DFT results

We ran r²SCAN on r²SCAN+rVV10 geometries on a surface Si atom (bonded to 3 Si, and to O of the adsorbate; 1.9 Å below the adsorbate-free surface's top heavy atom; one of 2 alike) beside reacted Hf(OMe)4 (turned into C4H12Cl2HfO4 (with Cl2 from the slab, on Si)) on (2×1)-reconstructed Si(100) surface with each dimer atom capped by one Cl (surface coverage 0.85 nm⁻²) (remark: other products may be lower) and found that its ground-state Bader charge of Si is 0.78 e and its Si Bader charge (core-hole state, incl. hole charge) is -0.27 e. When a Si atom (bonded to N and 3 C) of intact adsorbed SiMe3(NMe2) on bare monoclinic HfO2(-111) (coverage 0.76 per nm²) is calculated with r²SCAN on r²SCAN+rVV10 geometries, the ground-state Bader charge of Si is 2.84 e, the Si Bader charge (core-hole state, incl. hole charge) is 2.02 e and the extra electrons in the adsorbate's Bader volumes with the core hole relative to the ground state (overestimate of charge transfer) is 0.11. We ran r²SCAN on a missing C atom (v_C) in 4H-SiC (4H polytype, charge 0, on the C site with 4 Si at 1.89 Å, atom: Si with 3 C at 1.87 to 2.01 Å, 1.8 Å from the defect) (remark: the vacancy's electrons may be shared out unevenly) and found that its ground-state Bader charge of Si is 1.95 e and its Bader charge difference Δq of Si (defective minus pristine crystal) is -0.78 e. When a surface Si atom (bonded to 3 N; 0.5 Å below the surface's top heavy atom; one of 9 alike) of bare (0001)-oriented β-Si3N4 surface is calculated with r²SCAN on r²SCAN+rVV10 geometries (remark: the surface is metastable, as it has a lower form), the ground-state Bader charge of Si is 2.91 e. When a surface Si atom (bonded to 3 O, and to O of the adsorbate; 1.3 Å below the adsorbate-free surface's top heavy atom) beside reacted CO2 (inserted into a surface Si-O bond) on dehydrated amorphous SiO2 with strained, exposed Si sites and 1.4 free OH/nm² (surface coverage 0.69 nm⁻²) is calculated with r²SCAN on r²SCAN+rVV10 geometries (remark: one small patch, and a learned potential made the glass; the surface is metastable, as it has a lower form; other products may be lower), the ground-state Bader charge of Si is 3.22 e and the Si Bader charge (core-hole state, incl. hole charge) is 3.48 e. When a Si atom (in Cl2Si; bonded to 2 Cl, and to Co and Si of the surface) of reacted SiHCl3 (split into Cl2Si (on Co and Si), H (on Si) and Cl (on Co and Si)) on pristine CoSi2(111) terminated by a complete Si–Co–Si triple layer (surface coverage 0.91 nm⁻²) is calculated with r²SCAN on r²SCAN+rVV10 geometries (remark: other products may be lower), the ground-state Bader charge of Si is 1.86 e, the Si Bader charge (core-hole state, incl. hole charge) is 1.02 e and the extra electrons in the adsorbate's Bader volumes with the core hole relative to the ground state (overestimate of charge transfer) is 1.37. When a Si atom (in C3H9Si; bonded to 3 C, and to O of the surface) of reacted SiMe3Cl (split into C3H9Si (on O) and Cl (on Mg)) on bare MgO(100) (coverage 0.71 per nm²) is calculated with r²SCAN on r²SCAN+rVV10 geometries (remark: other products may be lower), the ground-state Bader charge of Si is 2.88 e, the Si Bader charge (core-hole state, incl. hole charge) is 2.17 e and the extra electrons in the adsorbate's Bader volumes with the core hole relative to the ground state (overestimate of charge transfer) is 0.27. We ran r²SCAN on r²SCAN+rVV10 geometries on a surface Si atom (bonded to 4 Ni and Si, and to Al of the adsorbate; 0.2 Å above the adsorbate-free surface's top heavy atom) beside reacted AlMe2(OiPr) (split into C4H10AlO (on Ni and Si) and CH3 (on Si)) on pristine (010) facet of Pnma NiSi (smallest lattice constant b) (surface coverage 0.44 nm⁻²) (remark: the thin slab distorts; the surface is metastable, as it has a lower form; other products may be lower) and found that its ground-state Bader charge of Si is -0.25 e and its Si Bader charge (core-hole state, incl. hole charge) is -0.86 e. When a surface Si atom (bonded to 2 Si and 4 Ti, and to C of the adsorbate; 0.1 Å above the adsorbate-free surface's top heavy atom) beside intact adsorbed pyrrole on bare C54-TiSi2(001) (coverage 0.64 per nm²) is calculated with r²SCAN on r²SCAN+rVV10 geometries (remark: the thin slab distorts; the surface is metastable, as it has a lower form), the ground-state Bader charge of Si is 0.15 e and the Si Bader charge (core-hole state, incl. hole charge) is -0.55 e. We ran r²SCAN on r²SCAN+rVV10 geometries on a Si atom (in SiH3; bonded to 3 H, and to O of the surface) of reacted Si2H6 (split into SiH3 (on O) and SiH3 (on Zr)) on bare monoclinic ZrO2(-111) (coverage 0.75 per nm²) (remark: other products may be lower) and found that its ground-state Bader charge of Si is 2.77 e, its Si Bader charge (core-hole state, incl. hole charge) is 2.16 e and its extra electrons in the adsorbate's Bader volumes with the core hole relative to the ground state (overestimate of charge transfer) is 0.30. When amorphous W4N with one W atom replaced by Si (site-averaged) is calculated with r²SCAN (remark: a learned potential made the glass), the Bader effective charge of Si, positive for electron loss is -0.41 e, the Bader volume of Si is 14.8 Å^3, the Si magnetic moment is 0.0 μB and the nearest-neighbor distance of Si is 2.49 angstrom. We ran r²SCAN on r²SCAN+rVV10 geometries on a Si atom (bonded to 2 Cl, and to O and Ru of the surface) of intact adsorbed SiCl2 on (0001) face of ruthenium with 25% of its hcp hollows filled by oxygen in a 2×2 superstructure (surface coverage 0.99 nm⁻²) (remark: a bond of the surface opens) and found that its ground-state Bader charge of Si is 2.26 e, its Si Bader charge (core-hole state, incl. hole charge) is 1.64 e and its extra electrons in the adsorbate's Bader volumes with the core hole relative to the ground state (overestimate of charge transfer) is 1.18. We ran r²SCAN on r²SCAN+rVV10 geometries on a Si atom (bonded to 4 Cl) of intact adsorbed SiCl4 on bare α-Al2O3(0001) (coverage 0.73 per nm²) (remark: at best metastable, as a reacted form is lower) and found that its ground-state Bader charge of Si is 2.90 e, its Si Bader charge (core-hole state, incl. hole charge) is 2.31 e and its extra electrons in the adsorbate's Bader volumes with the core hole relative to the ground state (overestimate of charge transfer) is 0.15. We ran r²SCAN on r²SCAN+rVV10 geometries on a Si atom (bonded to 2 Cl) of gaseous silicon dichloride (SiCl2) (isolated molecule) and found that its ground-state Bader charge of Si is 1.47 e and its Si Bader charge (core-hole state, incl. hole charge) is 1.49 e. We ran r²SCAN on r²SCAN+rVV10 geometries on a Si atom (in SiH3; bonded to 3 H, and to 3 Mo of the surface) of the adsorbed product of the step SiH4 → SiH3* + H* on bare Mo(110) slab (surface coverage 0.89 nm⁻²) (remark: the product may have lower forms) and found that its ground-state Bader charge of Si is 1.20 e, its Si Bader charge (core-hole state, incl. hole charge) is 0.21 e and its extra electrons in the adsorbate's Bader volumes with the core hole relative to the ground state (overestimate of charge transfer) is 1.07. We ran r²SCAN (VASP) on Si_P at the (110) APB in cubic gallium phosphide (GaP) in F-43m, #216 (after in-plane rigid-body translation from the ideal configuration, in the -1 charge state) and found that its Bader charge of Si at the site nearest the fault plane is 0.3 e, its minimum Si–P separation for the site nearest the fault plane is 2.262 angstrom, its distance of the Si atom from its nominal position when occupying the site nearest the fault plane is 0.02 angstrom, its Q_Bader(Si), far from the fault is -0.1 e, its minimum Si–Ga distance far from the fault plane is 2.349 angstrom and its distance of the Si atom from its ideal site in the bulk-like region far from the fault is 0.01 angstrom.